Simulation summary

When Sc2Ir3Ga (P63/mmc) is calculated with r2SCAN meta-GGA, the 3d orbital population per Sc atom (occupied states) is 1.8, the normalized first moment of the occupied Sc 3d projected density of states about EF is -2.30 eV, the 5d orbital population per Ir atom (occupied states) is 8.0, the normalized first moment of the occupied Ir 5d projected density of states about EF is -2.91 eV, the 4s orbital population per Ga atom (occupied states) is 1.2 and the normalized first moment of the occupied Ga 4s projected density of states about EF is -7.65 eV.
When Sr8Sc (I4/mmm) is calculated with r2SCAN meta-GGA, the 3d orbital population per Sc atom (occupied states) is 1.7 and the normalized first moment of the occupied Sc 3d projected density of states about EF is -0.40 eV.
When Ho2Si4CN6 (P21/c) is calculated with r2SCAN meta-GGA, the electron effective mass m* is 1.70 mₑ.
We ran r2SCAN meta-GGA on Pd9Cu2Sb (P4/mmm) and found that its reflectance at a wavelength of 450 nm is 60 %, its reflectance at a wavelength of 550 nm is 63 %, its reflectance at a wavelength of 633 nm is 66 % and its reflectance at a wavelength of 650 nm is 67 %.